SrCaSnPbTe4 (P2/m) | PBEsol | average volume per atom 33 Å^3/atom
Mg₂Pd₆Sc₃Y (I4mm, no. 107) | PBEsol | average volume per atom 17 Å^3/atom
Hf2NiAs (P21/m) | PBEsol | average volume per atom 17 Å^3/atom
AgBaI₃ (C2/m, no. 12) | r2SCAN+D4 | average volume per atom 41 Å^3/atom